DFT results

Compound, Symmetry, Case, Functional, Remark, Result
CdI2-type vanadium(II) bromide, -, "two-dimensional crystal, 1L nanosheet", PBEsol+DMFT, not the ground state, max. long-lived d moment (PM state) 2.994 μ_B; instantaneous d-shell moment (maximum over sites) 3.076 μ_B
Ta₄Mn₅Al, "P4/mmm, tetragonal", "neutral vacant Al site, 40 atoms per supercell", PBEsol, doubtful, total spin magnetic moment of the cell 9.461 μ_B
B₄CO₄, -, "slab model of the (110) surface, thickness: approx. 12 Å, indexing: ordered cell, substitution: Se for outermost O", BLYP, -, calculated band gap 1.54 eV
La3NiInS7, P63, "Sb substituting for S (site 1 of 3), 1 in 14", HSE06, not the ground state, calculated maximum bandgap in the neighbourhood of the Fermi energy 0.985 eV; calculated HOMO-LUMO gap 0.447 eV; total spin magnetic moment of the cell 3 μ_B; maximum spin magnetic moment on a single atom 1.516 μ_B